DFT results

A magnesium-on-silicon substitution neighboring a phosphorus-on-silicon substitution in 4H-CSi (4H polytype, charge -1, on the Si site with 4 C at 1.88 to 1.89 Å, atom: Mg with 4 C at 2.07 to 2.11 Å, part of the defect) was studied in r2SCAN ΔSCF (remark: such values missed their lab check, which had only other elements; the frozen core may make Mg's shifts 10 to 20% too large), where its core-level Mg 2p binding-energy shift (relative to Mg on Si's site at charge -2) equals 0.49 eV, its initial-state part of the Mg 2p shift (relative to Mg on Si's site at charge -2) equals 0.48 eV and its final-state (screening) part of the Mg 2p shift (relative to Mg on Si's site at charge -2) equals 0.01 eV. Within HSE06 ΔSCF on r2SCAN geometries, Mg on Ga's site next to interstitial Ga in β-Ga2O3 (C2/m) (charge 0, on the Ga site with 6 O at 1.94 to 2.08 Å, atom: Mg with 6 O at 1.90 to 2.24 Å and 1 Ga at 2.56 Å, part of the defect) (remark: such values missed their lab check, which had only other elements; the frozen core may make Mg's shifts 10 to 20% too large) is found to have a core-level Mg 2p binding-energy shift (relative to Mg on Ga's site at charge -1) of 1.11 eV. Within PBEsol ΔSCF on r2SCAN geometries, Mg on B's site next to interstitial H in BN (F-43m) (charge -2, atom: Mg with 1 H at 1.58 Å, 4 N at 1.81 to 1.85 Å and 1 B at 2.26 Å, part of the defect) (remark: such values missed their lab check, which had only other elements; the frozen core may make Mg's shifts 10 to 20% too large) is found to have a core-level Mg 2p binding-energy shift (relative to Mg on B's site at charge -1) of -0.78 eV.